First-principles data

We ran r2SCAN on tetragonal Zr₂NiGa₈ (space group P4/mmm) and found that its permittivity at 633 nm (ε1) is -2.5 and its permittivity at 633 nm (ε2) is 20.